Simulation summary

With r2SCAN on HSE06 geometries, we obtain for the (Zn_Ga–v_As) defect complex in gallium(III) arsenide (charge +1, spin 1/2, about Cs symmetry, nucleus: As with 4 Ga at 2.45 to 2.46 Å, 6.19 Å from the atom with the most spin) (remark: this charge is never the stable one) a Voronoi atomic spin population ρ of 0.013 electrons.
With HSE, we obtain for Be on Si's site in diamond cubic Si (Fd-3m) (charge -1, spin 1/2, about Cs symmetry, nucleus: Si with 4 Si at 2.36 to 2.37 Å, 5.8 Å from the atom with the most spin) (remark: probably depends on the cell's size) a Voronoi atomic spin population ρ of 0.028 electrons, a l = 0 projected spin population in the atom's PAW sphere of 0.001 electrons, a PAW-sphere p spin population of the atom of 0.013 electrons and a d-projected spin magnetization within the atom's PAW sphere of 0.001 electrons.
Calculations on the (Sn_Hf–Li_i) defect complex in monoclinic hafnium dioxide (charge 0, spin 1/2, about C1 symmetry, nucleus: Sn with 6 O at 2.05 to 2.45 Å and 1 Li at 2.40 Å, part of the defect and with the most spin) with PBEsol on HSE06 geometries (remark: this charge is never the stable one) yield a Voronoi atomic spin population ρ of 0.343 electrons.
Calculations on the Li_Ga defect in monoclinic gallia (charge +1, spin 3/2, on the Ga site with 4 O at a mean 1.84 Å, about Cs symmetry, nucleus: Ga with 4 O at 1.82 to 1.89 Å, 3.54 Å from the atom with the most spin, mean of 2 alike) with r2SCAN on HSE06 geometries (remark: the ground state is unsure) yield a Voronoi atomic spin population ρ of -0.007 electrons.
Calculations on the Co_C defect in diamond (carbon) (charge 0, spin 1/2, about C2v symmetry, nucleus: Co with 4 C at 1.73 to 1.75 Å, part of the defect and with the most spin) with HSE yield a Voronoi atomic spin population ρ of 0.569 electrons, a l = 0 projected spin population in the atom's PAW sphere of 0.003 electrons, a PAW-sphere p spin population of the atom of 0.140 electrons and a d-projected spin magnetization within the atom's PAW sphere of 0.447 electrons.
With r2SCAN on HSE06 geometries, we obtain for the (Al_Si–Mg_Si) defect complex in 4H-carborundum (4H polytype, charge -1, spin 1, on the hexagonal site of Si and the quasi-cubic site of Si, about Cs symmetry, nucleus: C with 3 Si at 1.86 to 1.87 Å and 1 Mg at 2.15 Å, 3.55 Å from the atom with the most spin) a Voronoi atomic spin population ρ of 0.473 electrons.
With PBEsol on HSE06 geometries, we obtain for the (Mg_Ga–v_P) defect complex in gallium(III) phosphide (charge -1, spin 1/2, about Cs symmetry, nucleus: P with 4 Ga at 2.35 to 2.38 Å, 2.38 Å from the atom with the most spin, mean of 2 alike) a Voronoi atomic spin population ρ of 0.064 electrons.
With PBEsol on HSE06 geometries, we obtain for the (C_N–Ca_Al) defect complex in aluminium nitride (charge -1, spin 1/2, about C3v symmetry, nucleus: Al with 4 N at 1.87 to 1.89 Å, 4.16 Å from the atom with the most spin, mean of 6 alike) a Voronoi atomic spin population ρ of 0.003 electrons.
Calculations on the Mn_Zr defect in monoclinic zirconium oxide (P21/c, No. 14) (charge 0, spin 3/2, about C1 symmetry, nucleus: Zr with 7 O at 2.04 to 2.26 Å, 3.12 Å from the atom with the most spin) with HSE yield a Voronoi atomic spin population ρ of 0.003 electrons, a l = 0 projected spin population in the atom's PAW sphere of 0.002 electrons and a d-projected spin magnetization within the atom's PAW sphere of 0.002 electrons.
With r2SCAN on HSE06 geometries, we obtain for the Sc_Sn defect in rutile stannic oxide (P42/mnm, No. 136) (charge 0, spin 1/2, about Cs symmetry, nucleus: Sn with 6 O at 2.01 to 2.18 Å, 2.18 Å from the atom with the most spin) a Voronoi atomic spin population ρ of -0.007 electrons.
Calculations on the (F_O–v_O) defect complex in cubic yttrium(III) oxide (charge 0, spin 1/2, about C1 symmetry, nucleus: Y with 6 O at 2.24 to 2.36 Å, 3.76 Å from the atom with the most spin) with HSE yield a Voronoi atomic spin population ρ of 0.097 electrons, a l = 0 projected spin population in the atom's PAW sphere of 0.003 electrons, a PAW-sphere p spin population of the atom of 0.015 electrons, a d-projected spin magnetization within the atom's PAW sphere of 0.047 electrons and an atomic f spin population ρ_f (PAW sphere) of 0.003 electrons.
With HSE, we obtain for the (N_O–Si_Al) defect complex in alpha-aluminium oxide (R-3c, No. 167) (charge -1, spin 1/2, about C1 symmetry, nucleus: Si with 1 N at 1.68 Å and 2 O at 1.76 to 1.77 Å, part of the defect and with the most spin) (remark: this charge is never the stable one) a Voronoi atomic spin population ρ of 0.528 electrons, a l = 0 projected spin population in the atom's PAW sphere of 0.214 electrons, a PAW-sphere p spin population of the atom of 0.167 electrons and a d-projected spin magnetization within the atom's PAW sphere of 0.008 electrons.
With DD-PBE0 on HSE06 geometries, we obtain for Be on Ga's site next to Mn on Ga's site in wurtzite GaN (P63mc) (charge -1, spin 2, about Cs symmetry, nucleus: Mn with 4 N at 1.92 to 2.04 Å, part of the defect and with the most spin) a Voronoi atomic spin population ρ of 3.784 electrons.
With HSE, we obtain for the Co_Ge defect in germanium (at the measured lattice, charge -1, spin 1, about C3v symmetry, nucleus: Ge with 4 Ge at 2.45 to 2.47 Å, 3.97 Å from the atom with the most spin, mean of 3 alike) (remark: sensitive to the k-mesh) a Voronoi atomic spin population ρ of -0.006 electrons, a l = 0 projected spin population in the atom's PAW sphere of 0.003 electrons, a PAW-sphere p spin population of the atom of -0.005 electrons and a d-projected spin magnetization within the atom's PAW sphere of -0.001 electrons.
Calculations on the (La_Zr–H_i) defect complex in zircon-type ZrSiO4 (charge +1, spin 1/2, about C1 symmetry, nucleus: La with 8 O at 2.29 to 2.58 Å, part of the defect, 2.58 Å from the atom with the most spin) with HSE (remark: this charge is never the stable one) yield a Voronoi atomic spin population ρ of 0.007 electrons, a l = 0 projected spin population in the atom's PAW sphere of 0.001 electrons, a PAW-sphere p spin population of the atom of 0.008 electrons and a d-projected spin magnetization within the atom's PAW sphere of -0.001 electrons.
Calculations on the (P_Si–Zr_Si) defect complex in α-quartz silicon dioxide (P3221, No. 154) (charge 0, spin 1/2, about C1 symmetry, nucleus: Si with 4 O at 1.61 to 1.63 Å, 3.02 Å from the atom with the most spin) with r2SCAN on HSE06 geometries (remark: this charge is never the stable one) yield a Voronoi atomic spin population ρ of 0.012 electrons.